Calculated properties

CuW [#221] / LAK / E_f: 0.7 eV/atom
Al4Ga4P7As [#156] / PBE+D3(BJ) / conduction-band effective mass: 0.32 m_0